Computed values

DFT-PBE predicts that ordered BaHf0.5Zr0.5Te3 (No. 164) (at 3 gigapascals) has a unit-cell edge length a of 7.617 angstrom, a c-axis lattice parameter of 6.445 angstrom, a density of 6.717 g cm⁻³ and a nearest-neighbor distance averaged over all atoms of 3.046 angstrom.